PBEsol on HSE06 geometries gives Sn on Si's site next to interstitial Fe in diamond cubic Si (Fd-3m) (charge +1, spin 3/2, about C2v symmetry, nucleus: Si with 4 Si at 2.33 to 2.36 Å, 4.8 Å from the atom with the most spin, mean of 2 alike) an integrated spin magnetization in the atom's Voronoi volume of 0.022 electrons.